When the (110) face of AuMn2 (space group I4/mmm) (outermost layer AuMn2, subsurface AuMn2) is calculated with r2SCAN meta-GGA, the outer atoms move out from slab middle (Mn) is 0.00 Å and the outer atoms move out from slab middle (Au) is -0.02 Å.
When the (101) surface of Y4CN (space group Imma) (ending in 3 Y over Y) is calculated with r2SCAN meta-GGA, the work function is 3.85 eV.
We ran r2SCAN+rVV10 with HSE06 band edges on a N_Te center in SbSiTe3 (space group R-3) and found that its transition level above valence band (0/-1) is 0.01 eV and its transition level below conduction band (0/-1) is 0.91 eV.
When a v_Se^0 center in SnAg2Se2S (space group Cmc21) (Se-rich) is calculated with r2SCAN+rVV10, the formation energy is 1.04 eV.
We ran r2SCAN meta-GGA on the (100) face of Al12Si (space group Im-3) (outermost layer 4 Al, subsurface Al4Si) and found that its surface energy is 0.96 J/m².
When the (110) face of FeAg2F6 (space group C2/m) (outermost layer Ag, subsurface 2 F) is calculated with r2SCAN meta-GGA, the moment within spheres of topmost atoms (Fe) is 3.73 μB.
When a Mg_Al center in Al4BaS7 (space group Pmn21) (site 4b at 0.25 0.18 0.42) is calculated with r2SCAN with HSE06 band edges (remark: further charges may be stable), the zero phonon line (electron capture at charge 0) is 3.37 eV, the relaxation energy (electron capture at charge 0) is 0.80 eV, the mean phonon energy (electron capture at charge 0) is 34 meV, the classical barrier to nonradiative capture (electron capture at charge 0) is 2.08 eV, the emission peak if radiative (electron capture at charge 0) is 2.57 eV and the emission width at 300 K (electron capture at charge 0) is 0.51 eV.
We ran r2SCAN meta-GGA on Sn_In-C_O in bixbyite In2O3 (space group Ia-3) (remark: C_O–Sn_In(+7) has rearranged away from the named sites; C_O–Sn_In(+7) may not be converged) and found that its metastable transition level above valence band (+7/+6) is -0.28 eV.
When the (0001) face of KCdZn2B2O6F (space group P-31c) (outermost layer Zn, subsurface BO3, from the bulk band edges) is calculated with HSE06 hybrid DFT, the electron affinity is 2.38 eV.
We ran HSE06 hybrid DFT on a Sn_Sb center in half-Heusler NiScSb and found that its transition level above valence band (0/-1) is 0.02 eV and its transition level below conduction band (0/-1) is 0.37 eV.
We ran DD-RSH-CAM on Ho on Ag's site in Ag3Cu3P2S8 (space group P1) (site 1a at 0.48 0.3 0.49) (remark: further charges may be stable; 4f levels left out) and found that its transition level above valence band (+2/0) is 1.56 eV, its transition level below conduction band (+2/0) is 1.21 eV, its transition level above valence band (0/-2) is 2.56 eV and its transition level below conduction band (0/-2) is 0.22 eV.
We ran r2SCAN+rVV10 with HSE06 band edges on a H_i center in ordered AgInTe1.5S0.5 (space group C2) (in the growth that favours it most) (remark: further charges may be stable) and found that its formation energy with Fermi level in mid gap is 1.33 eV.